Zr3TaN4 (#166), neutral Zr on the Ta site, 32 atoms per supercell, pure elements as reference
functional: GGA-PBEsol
formation energy: -1.62 eV